4H-SiC (P63mc), carbon-site beryllium (BeC), 4H polytype, C k site, charge state +4, off-site Be resembling an interstitial-vacancy pair, free-carrier scattering neglected, defect concentration 1×10²⁰ cm⁻³, directionally averaged
functional: r²SCAN + T-matrix and Boltzmann transport
remark: this method missed its lab check on dopants that give free carriers; the defect's scattering is probably a little low
300 K lattice thermal conductivity with phonon MFPs boundary-limited to 20 nm: 22.7 W/(m K)
300 K lattice thermal conductivity with phonon MFPs boundary-limited to 100 nm: 45.3 W/(m K)
300 K lattice thermal conductivity with phonon MFPs boundary-limited to 1000 nm: 83.3 W/(m K)